Simulation summary

Compound	Symmetry	System	Method	Remark	Effective mass of electrons [mₑ]
SeO3	#167	-	EV93	-	0.49
1T-HfS2	P-3m1	sheet, 1 layer	DFT-LDA	-	0.42
Sb2STe2	R-3m	-	HISS	-	0.10
AlOCl	#29	free-standing 2D crystal, 1L	DFT-LDA	-	0.52
Cs2GeCl4Br2	#139	-	DFT (PBEsol)	-	0.50
TlNa4I5	#71	-	r2SCAN meta-GGA	-	0.91
BiZnMgSbN4	#7	-	DFT (PBEsol)	-	0.67
Al5NAs4	#8	-	HISS	doubtful	0.44
Al4CdSbAs3Se	#6	-	DFT (PBEsol)	-	0.10
ordered Ga0.4Al0.6P0.2As0.8	#44	-	DFT-LDA	-	0.10
GaZnMgPN4	#7	-	DFT (PBEsol)	-	0.31
ordered CsK0.5Rb0.5Te2Se	#8	-	DFT (PBEsol)	doubtful: the gap is so narrow that the bands may be inverted	0.32